[PW91] Ti3HfSi2Ge2 (Pm, #6): density of electronic states g(E) within roughly 0.2 eV on either side of the Fermi level = 0.306 states/eV per atom
[PBE] manganese gallium nitride (P4/mmm, #123), +3% biaxial strain in the (001) plane (remark: not the ground state): calculated electronic band gap = 0.00 eV
[r2SCAN] CdMnO2 (R-3m), at 10 GPa: total magnetic moment per atom = 1.25 μB per atom
[MACE-MPA-0+D3(BJ) (machine-learned potential)] Au2Li7N3 (R-3m, #166) (remark: without LO-TO splitting): highest optical phonon frequency at Γ = 772 cm^-1
[r2SCAN+D3(BJ)-ATM] AlGaSe2Te (R3m): formation energy per atom = -0.53 eV/atom
[PBEsol] Fe2CeCaO6 (R32, #155), at 4 GPa: volume = 10.4 Å^3/atom
[PBE] LiSrGaP2 (I-4m2): calculated electronic band gap = 0.74 eV
[MACE-MPA-0 (machine-learned potential)] Pd4Cu3Ag2Ni3 (P3m1, #156): minimum optical phonon frequency ω_min at the Γ point (imaginary modes negative) = 44.13 cm^-1